First-principles data

Formula, Space group, System, Functional, N(E) within ~0.4 eV of EF [states/eV per atom]
Ag-Al compound Ag5Al3, I4mm, "Li_{Ag} center (site 2 of 4), doped with 5% lithium", PBEsol, 0.242